Calculated properties

crystal	space group	case	functional	remark	result
zinc blende gallium monoarsenide	-	O–Si complex (O_As–Si_Ga), charge 0, atom: Si with 1 O at 1.62 Å and 3 As at 2.37 to 2.51 Å, part of the defect	HSE06 ΔSCF on r2SCAN geometries	such values missed their lab check; one k-point can split like atoms by about 0.3 eV; the frozen core may make Si's shifts 10 to 20% too large	core-level Si 2p binding-energy shift (relative to Si on Ga's site at charge +1) 0.03 eV
180° domain boundary on (11-20) in wurtzite AgI	-	armchair-oriented inversion boundary	HSE06 on r2SCAN+rVV10 geometries	not checked against measurements; a lower form on the path isn't counted	wall energy 81.8 mJ/m²; barrier for the whole wall to move one step 35.9 mJ/m²
neutral H atom interacting with a neutral Cs atom in vacuum	-	most stable electronic state found	scalar-relativistic r2SCAN	-	energy of the next electron configuration found above the lowest (0.25 Å apart) 0.01 eV; energy of the next electron configuration found above the lowest (0.3 Å apart) 0.01 eV; energy of the next electron configuration found above the lowest (0.45 Å apart) 0.12 eV; energy of the next electron configuration found above the lowest (0.5 Å apart) 0.45 eV; energy of the next electron configuration found above the lowest (0.6 Å apart) 0.29 eV; energy of the next electron configuration found above the lowest (0.7 Å apart) 0.17 eV
gaseous Al(SH)3	-	name: tris(sulfanyl)aluminium	ωB97M-V//ωB97X-D3(BJ)	not checked against measurements	vertical ionization energy 10.05 eV; adiabatic ionization energy 9.48 eV; adiabatic electron affinity 0.71 eV; anion vertical detachment energy 1.90 eV
an O vacancy with added 2 H near the interface of HfO2 on Si(001)	-	0.3 Å into the amorphous HfO2 from interface 1, the upper (001) face of Si against HfO2	TASK	one site in one model; the passivant doesn't stay bonded at the defect; its depth differs with its charge; the same calculation in HSE06 missed its lab check	transition level above valence band of Si (+2/0) 0.34 eV
gaseous BCl2(NEtMe)	-	name: dichloro(ethylmethylamino)borane	PBE0-D3(BJ)//ωB97X-D3(BJ)	not checked against measurements; the ion is at best metastable; a dipole-bound anion wouldn't show in this basis	adiabatic electron affinity -0.60 eV
S diffusion within the Σ5 symmetric tilt grain boundary with (210) boundary plane and [001] tilt axis in fcc Ag	-	-	r2SCAN meta-GGA	this method missed its lab check	energy of the substitutional S above the most stable state of S there 0.00 eV; energy of the S interstitial or interstitialcy above the most stable state of S there 0.19 eV
Te-doped GaN (P63mc, 2.08% of N sites substituted, 9.2×10²⁰ cm⁻³)	-	host at its undoped r2SCAN lattice constants, with an ordered array of neutral impurities	r2SCAN meta-GGA	the same calculation in HSE06 missed its lab check	change from spin-orbit coupling in the optical effective mass (undoped host with as many electrons in rigid bands) 0.0 %
elemental ruthenium (Ru)	P63/mmc	sheared along [11-2-3] on (11-22), cell otherwise free to relax	RPBE	not checked against measurements	engineering shear strain at the peak stress 17.5 %
gas-phase dissociation AlMe2Ph⁺ → AlMe2 + Ph⁺	-	-	ωB97M-V//ωB97X-D3(BJ)	not checked against measurements	dissociation energy at 0 K 3.60 eV
t-HfO2 (P42/nmc)	-	εxx = εyy = +3% referred to the polar phase's (011) plane, this phase's own lowest-energy orientation	r2SCAN+rVV10	the tetragonal cell is distorted, and is tetragonal only on average	mean Bader charge of Hf 2.73 e; mean Bader charge of O -1.36 e
a-InGaZnO4 with OH coverage of 6.9 nm⁻²	-	intact adsorbed MeOH, adsorbed at an areal density of 0.86/nm²	r2SCAN on r2SCAN+rVV10 geometries	one small patch, and a learned potential made the glass; the surface is metastable, as it has a lower form; at best metastable, as a reacted form is lower	shift of the vacuum level by the adsorbate (relative to the adsorbate-free surface) -0.38 eV